| compound | case | functional | remark | isotropic hyperfine parameter a for ²⁷Al [MHz] | ²⁷Al anisotropic hyperfine constant b (A∥ = a + 2b) [MHz] |
|---|---|---|---|---|---|
| corundum (alumina) | V_Al-Hf_Al pair, charge -1, spin 1/2, about C1 symmetry, nucleus: Al with 6 O at 1.84 to 1.99 Å, 1.99 Å from the atom with the most spin | DD-PBE0 on HSE06 geometries | the isotropic part lacks core polarization | -12.1 | 1.05 |
| aluminum nitride | Ir_Al, charge -1, spin 3/2, about C3v symmetry, nucleus: Al with 4 N at 1.88 to 1.90 Å, 5.3 Å from the atom with the most spin, mean of 6 alike | r2SCAN on HSE06 geometries | the isotropic part lacks core polarization | 1.30 | 0.17 |